r2SCAN+rVV10 predicts that antiperovskite Mg3SbN has a net moment of 0.0 μB per atom.
r2SCAN+rVV10 gives the (11-1) surface of TlSeS [C2/c] a surface energy of 0.3 J/m².
DFT (r2SCAN) predicts that Ca2Si5N8 [Cc] has a net moment of 0.0 μB per atom.
DFT (PBEsol) gives Lu6Ni2Sn [Immm] a bulk modulus of 71 GPa.
DFT (r2SCAN) gives ZnAs2 [P21/c] an energy of formation of -0.2 eV per atom. In the lab, it shows a formation enthalpy of -10 kcal/mol (298 K).
r2SCAN+rVV10 gives Hg3TeS2 [Cc] a bulk modulus of 54 GPa.
DFT (r2SCAN) gives ordered CdSiSb0.5P1.5 [C2] a density of 4.43 g/cm³, an energy above competing phases of 52 meV/atom and a cohesive energy of 3.20 eV/atom.
r2SCAN+U with independent particles and HSE06's gap gives YTi2O5 [Pmn21] (gap: HSE06, wavelength: 589, thickness: 500) a spread of the onset of absorption between polarisations of 0.02 eV, an absorption coefficient at 589 nm of 34.95 per μm, a limiting solar efficiency of a film 500 nm thick of 16.0 % and an electronic permittivity by independent particles of 4.48.
r2SCAN+rVV10 predicts that the (130) surface of Ca2CdAs2 [Cmc21] has a surface energy of 0.8 J/m².
hybrid DFT (HSE06) predicts that CsBaBr3 [R3c] has a calculated least direct gap of 5.64 eV and a calculated band gap with spin-orbit coupling of 5.50 eV.
DFT (r2SCAN) gives LiZnBO3 [Cc] an energy of formation of -2.2 eV per atom.
the RPA on a reaction (on r2SCAN's orbitals, with some energies from r2SCAN+rVV10) gives ZrTaSe4 [P2/m] (remark: from its rivals) a mean voltage with Li down to 0.05 V by the RPA of 1.29 V.
DFT (r2SCAN) predicts that zircon-type ErCrO4 (remark: 4f levels left out) has a calculated band gap of 0.0 eV.
DFT (r2SCAN) predicts that WC-type ZrTe has a net moment of 0.0 μB per atom.
DFT (r2SCAN) predicts that Ba2MnO4 [I4/mmm] has a density of 6.41 g/cm³, an energy above competing phases of 30 meV/atom and a cohesive energy of 5.32 eV/atom.
DFT (r2SCAN) gives ordered Mg0.25Cd0.25Zn0.5Se [I-42m] a shear modulus of 22 GPa and a Young's modulus of 58 GPa.
hybrid DFT (HSE06) predicts that γ-LiIO3 has a calculated band gap of 5.3 eV. Experimentally, LiIO3 (P63) has a band gap of 4.0 eV (298 K).
DFT (r2SCAN) gives BaN2 [C2/c] an energy of formation of -0.7 eV per atom. Measurements on BaN2 (C2/c) find a formation enthalpy of -0.594 eV/atom.
DFT (r2SCAN) predicts that K5Sc3F14 [P4/mnc] has an energy of formation of -3.8 eV per atom.
DFT (r2SCAN) gives RbInTe [Pnma] a volume of 41 Å³ per atom.
r2SCAN+rVV10 predicts that LiCaN [Pnma] has a net moment of 0.0 μB per atom.
LDA against the same mixture relaxed again predicts that Ga2GeSe [I-42d] (compare: mixture) has an energy in LDA above the mixture of its competing phases of 8 meV per atom.
DFT (r2SCAN) predicts that the (101) surface of Ti2NbAl5 [I4/mmm] has a surface energy of 1.9 J/m².
r2SCAN+rVV10 gives Mg5O4(OH)2 [P-3m1] a calculated band gap of 4.9 eV.